- dissociation of adsorbed MoO(OH)I₂ into adsorbed MoO₂I₂ and H on Mo(111): r2SCAN+rVV10//rev-vdW-DF2 (remark: the same calculation in rev-vdW-DF2 missed its lab check) activation barrier from the adsorbed reactant 1.30 eV
- clean InAs(111)B-(2×2) surface, reaction In(CH3)3(g) → In(CH3)2* + CH3* (dissociative adsorption) at two atoms of one trimer (bare As and bare As), 1.92 nm² supercell: RPBE//r2SCAN+rVV10 (remark: not checked against measurements; other bonds change too) reaction energy (from the separated reactants to the product) 0.54 eV
- NH₃-assisted oxidation by H₂O₂ in water of the Ge-Si bond in a GeH(SiH₃)(OH)-SiH₃ cluster representing SiGe, 3 more explicit waters, c(etchant) = 1 mol/L, etchant preassembled, oxidation in multiple steps: ωB97M-V/C-PCM//B3LYP-D4 (remark: this method missed its lab check; ωB97M-V's barriers for Ge and SiGe are far above those from measured etch rates) Gibbs energy barrier at 25 °C (largest rise from the reactants or any minimum reached first) 62.7 kJ/mol, log10 of the Eyring rate per bond in s⁻¹ (25 °C, 1 mol/L of preassociated etchant) 1.8
- bare Rh(111) substrate, ordered monolayer of the carboxylic acid C7H5F9O2 (R-COOH → RCOO* + ½ H2, R = 1H,1H,2H,2H-perfluorohexyl), packing density 3.22 molecules/nm², 2 per supercell: rev-vdW-DF2 (remark: not checked against measurements) reaction energy per molecule (from the uncoated surface and the gas, negative if favourable) -1.25 eV, reaction energy per area (from the uncoated surface and the gas, negative if favourable) -4.0 eV/nm², work function of the uncoated surface 5.46 eV
- H2O, assisted by H₃PO₄, cleaving the Si-Si bond of SiH₂-Si in water on an edge of a ten-atom silicon cluster capped with H modelling a (100) surface, 3 extra explicit H2O, [etchant] = 1 M, direct route, no adduct: ωB97M-V/SMD//B3LYP-D4 (remark: this method missed its lab check) Gibbs energy of the reactant complex relative to the separated reactants (25 °C) 34.7 kJ/mol, Gibbs energy of the first transition state relative to the separated reactants (Si-O forms, Si-Si breaks and 2 H transfers, 25 °C) 128.3 kJ/mol, Gibbs energy of the intermediate relative to the separated reactants (with the bond broken and a new group on the center, 25 °C) 114.4 kJ/mol, Gibbs energy of the second transition state relative to the separated reactants (2 H transfers, 25 °C) 127.6 kJ/mol, Gibbs energy of the product complex relative to the separated reactants (25 °C) -18.4 kJ/mol
- nickel monoaluminide (No. 221), V randomly substituted for Al, 6% of Al sites or 2.8 defects per 100 total sites, initial magnetic moments parallel: r2SCAN on PBEsol geometries (remark: this functional tends to overestimate metals' moments) density of states at the Fermi level 0.42 states/(eV atom)
- TeO₂ (amorphous), reaction Te-O + NH3 → Te-NH2 + H-O of one molecule with one Te-O bond, one representative site, d(Te–O) = 1.99 Å, ∠Te–O–Te = 123°, attacked Te bound to 4 O, leaving O to 2 Te: rev-vdW-DF2 on r2SCAN+rVV10 geometries (remark: barely checked against measurements; a learned potential made the glass; probably about 0.2 eV too low, to judge by coupled cluster on molecules; the attacked bond doesn't fully break) transition-state energy (relative to the free gas and the empty glass) 1.75 eV
- amorphous In-Ga-Zn oxide (In:Ga:Zn = 2:1:1), In atom (bonded to 5 O; to 6 O without the defect; 2.60 Å from the defect) at an O vacancy with one H 3.4 Å away (charge -1; as H on metal; the missing O was bonded to 3 In and 1 Zn; the metals nearest to the vacant site are Ga at 1.6 Å, In at 1.7 Å, In at 2.4 Å, Zn at 3.0 Å and In at 3.6 Å): LAK on r2SCAN geometries (remark: such values missed their lab check, which had only other elements; a learned potential made the glass; metals trap two of the electrons, and in HSE06 such forms are almost never as stable as charge +1; the sign means little, as η is near 1) quadrupole coupling C_Q of ¹¹⁵In -188 MHz
- hydroxylated α-Al₂O₃(0001) slab carrying 15.3 bridging OH groups per square nanometer of surface, O atom (in C3H8AlO2; bonded to H and Al) of the adsorbed product of the step O-AlMe(OiPr)* + H2O → O-Al(OH)(OiPr)* + CH4 (earlier: AlMe2(OiPr) monomer binds at O-H and loses Me as CH4), adsorbate coverage of 0.73 per nm²: r2SCAN on r2SCAN+rVV10 geometries (remark: the product may have lower forms) adsorbate's gain of Bader electrons with the core hole (which overstates the charge transfer) 0.13
- amorphous In-Ga-Zn oxide (In:Ga:Zn = 1:2:1), O atom (bonded to 1 In, 2 Ga and 1 Zn; 2.55 Å from the defect) at interstitial H (charge -1; as H on metal; nearest metals Ga at 1.6 Å, Zn at 2.1 Å, In at 2.8 Å, Zn at 3.0 Å and Zn at 3.2 Å): DFT (r2SCAN) (remark: not checked against measurements; a learned potential made the glass; usually not the lowest form at this charge; without the cell's charged background, about 0.2 eV higher per unit of positive charge; with the core hole its sign may differ) initial-state O 1s binding-energy shift (relative to its element's mean in the defect-free film) 0.62 eV, initial-state O 1s binding-energy shift (relative to the same atom without the defect) -0.08 eV
- the reaction CuCl* → Cu* + Cl* on Al-terminated θ-CuAl2(001) precovered with 6.2 C2H5 per nm², 1.46 nm² cell: r2SCAN+rVV10//rev-vdW-DF2 (remark: the same calculation in rev-vdW-DF2 missed its lab check on clean surfaces' barriers; the layer has a lower arrangement that the search missed; the surface itself rearranges; any barrier to entering the layer is left out) energy of the transition state relative to the gas-phase reactant -2.47 eV
- rupture of the Zr–O linkage of ZrF₃–OSi(OH)₃ (a molecular model of zirconium silicate) on reaction with H₃PO₄ in water, 3 additional explicit waters, etchant concentration 1 mol/L, via initial coordination of the entering group to the metal: ωB97M-V/SMD//B3LYP-D4 (remark: this method missed its lab check; includes the metal's uptake of water; the metal may hold too few waters; forms with a further bridge, which can be much lower, were left out) electronic energy of the product complex relative to the separated reactants -154.5 kJ/mol
- monoclinic HfO₂(1̄11) fluorinated to 18.3 F atoms/nm², C atom (bonded to 3 H and C) of intact adsorbed EtCOOH, adsorbate coverage of 0.76 per nm²: r2SCAN ΔSCF on r2SCAN+rVV10 geometries (remark: not checked against measurements; the surface is metastable, as it has a lower form; a bond of the surface opens) core-level C 1s binding-energy shift (relative to C bonded to 3 H and C in gaseous EtCOOH) 0.05 eV, initial-state part of the C 1s shift (relative to C bonded to 3 H and C in gaseous EtCOOH) 1.04 eV, final-state (screening) part of the C 1s shift (relative to C bonded to 3 H and C in gaseous EtCOOH) -0.99 eV
- hexagonal gallium(III) nitride, Be dopant on a Ga site next to Li at an interstitial site, ground-state configuration in each charge state: hybrid DFT (HSE06) (remark: not checked against measurements) relaxation volume (charge 0) -3.2 Å³, slope of the formation energy with tensile biaxial strain in the (001) plane (charge 0) 63 meV/%, slope of the formation energy with tensile strain under uniaxial stress along [100] (charge 0, minimum over orientations) 20 meV/%, slope of the formation energy with tensile strain under uniaxial stress along [100] (charge 0, maximum over orientations) 22 meV/%
- a-Al₂O₃/1L-MoS₂ heterostructure, O dangling bond (backed by two Al) (charge -1; 1.1 Å into the amorphous Al2O3 from the interface; nearest its centre are O at 0.0 Å, Al at 1.7 Å and Al at 1.7 Å) in a stack: PBEsol on HSE06+D3(BJ) geometries (remark: atoms' shifts narrowly missed their lab check; one small model of the interface; includes a wider rearrangement of the stack) initial-state S 2p binding-energy shift caused by the defect (mean over 2 atoms 3.2 Å from the defect's centre) -0.25 eV, initial-state Al 2p binding-energy shift caused by the defect (one atom 3.3 Å from the defect's centre) -0.35 eV, initial-state O 1s binding-energy shift caused by the defect (one atom 3.4 Å from the defect's centre) -0.61 eV
- reaction of MoO₂(CH₃O)Br with CH₃OH to form MoO₂(CH₃O)₂ and HBr in the gas phase: PW6B95-D3(BJ)//ωB97X-D3(BJ) (remark: the same calculation in ωB97M-V missed its lab check on transition metals' reaction enthalpies) reaction enthalpy at 298 K 22.7 kJ/mol
- bixbyite indium sesquioxide, Zr dopant on an In site next to interstitial O, ground-state configuration in each charge state: hybrid DFT (HSE06) (remark: not checked against measurements) transition level above valence band (+1/-1) 2.08 eV, pressure coefficient of the transition level's height above the valence band (+1/-1) 0 meV/GPa, pressure coefficient of the transition level's depth below the conduction band (+1/-1) 37 meV/GPa
- (110) surface of silicon with every outermost atom terminated by a single fluorine atom, etch step (*Si)(*SiF)SiF2 + H2O(g) → (*Si)SiF2(OH) + *SiHF (H2O breaking the Si-Si chain bond; once the site has reacted with 1 F2), cell area 1.25 nm²: HSE06-D3(BJ)//r2SCAN+rVV10 (remark: r2SCAN+rVV10 missed its lab check on barriers) activation barrier (from the adsorbed state) 1.67 eV, transition-state energy (relative to the separated reactants) 1.25 eV, reverse barrier 1.94 eV
- near-interfacial Si-site C in the SiO₂/4H-SiC(112̄0) system, a-SiO₂ side, 0.6 Å from interface 2, local coordination 1 C + 3 O: TASK (remark: one site in one model; the same calculation in HSE06 missed its lab check) effective correlation energy U (charge +1) -0.04 eV
- H interstitial in low-density amorphous InGaZnO₄ (5.53 g/cm³), 168-atom supercell, sample 4: DD-PBE0 + transition-state theory with r2SCAN prefactors (remark: a learned potential made the glass; the activation energy is too high, to judge by measurements; corrected for the glass's own relaxation) activation energy of the defect's diffusivity (charge +1, 100 to 400 °C) 1.38 eV, log10 of the diffusivity's Arrhenius prefactor in cm²/s (charge +1, 100 to 400 °C) -1.0
- beta-silicon nitride, Bi dopant on a Si site, charge -2, spin 1/2, about Cs symmetry, nucleus: N with 2 Si at 1.67 Å and 1 Bi at 2.17 Å, 2.17 Å from the atom with the most spin: hybrid DFT (HSE06) principal ¹⁴N hyperfine value (smallest in size) 1.07 MHz, principal ¹⁴N hyperfine value (middle in size) -1.87 MHz, principal ¹⁴N hyperfine value (largest in size) -3.10 MHz, core-polarization part of the isotropic ¹⁴N hyperfine coupling -0.06 MHz
- gaseous GeMe3(O2CH), name: (formato)trimethylgermane: binary-encounter-Bethe (BEB) theory on G0W0 levels//ωB97X-D3(BJ) (remark: not checked against measurements) total electron-impact ionization cross section at 12 eV 0.331 Å², total electron-impact ionization cross section at 15 eV 1.76 Å², total electron-impact ionization cross section at 20 eV 5.74 Å², total electron-impact ionization cross section at 30 eV 11.7 Å², total electron-impact ionization cross section at 50 eV 16.7 Å², total electron-impact ionization cross section at 70 eV 17.9 Å²
- a-HfO₂/a-In₃GaZn₂O₈ stack, Zn atom (bonded to 5 O at 1.97 to 2.08 Å; bonded to the added O; 0.4 Å into the amorphous In3GaZn2O8 from the interface) at interstitial O (charge -2; 0.8 Å into the amorphous In3GaZn2O8 from the interface) in a stack: PBEsol ΔSCF on HSE06 geometries (remark: atoms' shifts narrowly missed their lab check; one small model of the interface; includes a wider rearrangement of the stack) core-level Zn 2p binding-energy shift (relative to the same atom without the defect) -0.60 eV, initial-state part of the Zn 2p shift (relative to the same atom without the defect) -0.69 eV, final-state (screening) part of the Zn 2p shift (relative to the same atom without the defect) 0.09 eV
- zirconium diboride (No. 191), Na diffusion by exchange with a vacancy, substitutional on the Zr site, paired with V_Zr: PBEsol on r2SCAN geometries (remark: the same calculation in r2SCAN missed its lab check; may not be converged with the cell's size; a lower, disordered structure isn't counted) activation energy of diffusion at a fixed vacancy concentration 5.51 eV